DFT results

[r2SCAN] La2Pd3Zn4Ga [P-4m2]: Vzz(La) = 3.63 ×10²¹ V/m², lanthanum electric field gradient (EFG) asymmetry parameter = 0.33, absolute value of eQV_zz/h at the lanthanum nucleus = 18.1 MHz, highest zero-field quadrupole resonance frequency of the La nuclei = 3.83 MHz, Vzz(Ga) = -5.72 ×10²¹ V/m², gallium electric field gradient (EFG) asymmetry parameter = 0.00
[r2SCAN+rVV10] C24H18Cl2N2PdS2 [P-1]: C 2p PDOS per atom integrated over occupied states = 2.8, band center ε_2p − E_VBM of occupied C states = -5.52 eV, S 3p PDOS per atom integrated over occupied states = 3.7, band center ε_3p − E_VBM of occupied S states = -5.08 eV, Cl 3p PDOS per atom integrated over occupied states = 5.6, band center ε_3p − E_VBM of occupied Cl states = -2.69 eV